Calculated properties

Formula	Case	Method	Remark	Result
AP-stacked CdI2-type ZnBr2-on-ZrS2 bilayer in the AbC AcB registry	site letters run upward, cations lowercase and anions uppercase, layers constrained to equal in-plane lattice constants	optB86b-vdW	not checked against measurements	electrostatic potential step (vacuum above minus below) 117.7 mV; interlayer shear mode of rigid layers 16.6 cm-1; interlayer breathing mode of rigid layers 34.5 cm-1
a bilayer of ZrSSe (S-Zr-Se from the bottom) on ZrS2 midway between AbC AbC and AbC BcA stacking	sites lettered from the bottom, anions in capitals, strained to a common lattice	HSE06-D3(BJ) on r2SCAN+rVV10 geometries	not checked against measurements	electrostatic potential step (vacuum above minus below) -44.3 mV
bilayer of α-In2Se3-type In2Te3 (fourfold side down) midway between AbBcA BcCaB and AbBcA CaAbC stacking	stacking sequence read from the bottom up, capital letters denote anions	rev-vdW-DF2	not checked against measurements; rough, as the gap is nearly or fully closed; a layer's own planes slip at some shifts, so it may keep its form only by symmetry	electrostatic potential step (vacuum above minus below) -1367.9 mV
a bilayer of GaSe-type In2SSe (S-In-In-Se from the bottom) midway between AbbA BccB and AbbA CaaC stacking	sites lettered from the bottom, anions in capitals	rev-vdW-DF2	not checked against measurements	electrostatic potential step (vacuum above minus below) 411.5 mV
a parallel bilayer of GaSe-type AlSe on ZrS2 in AbC CaaC stacking	sites lettered from the bottom, anions in capitals, strained to a common lattice	rev-vdW-DF2	not checked against measurements	electrostatic potential step (vacuum above minus below) 178.4 mV
bilayer of GaSe-type Ga2SeTe (Te-Ga-Ga-Se from the bottom) on ZrSe2 in AbC BccB stacking	site letters run upward, cations lowercase and anions uppercase, layers constrained to equal in-plane lattice constants	optB86b-vdW	not checked against measurements; rough, as the gap is nearly or fully closed	electrostatic potential step (vacuum above minus below) 10.0 mV; interlayer shear mode of rigid layers 11.6 cm-1; interlayer breathing mode of rigid layers 27.8 cm-1
SnSSe (S-Sn-Se from the top) on SnSe2 in the AbC CbA stacking	site letters run upward, cations lowercase and anions uppercase, layers constrained to equal in-plane lattice constants	optB86b-vdW	not checked against measurements	electrostatic potential step (vacuum above minus below) -320.1 mV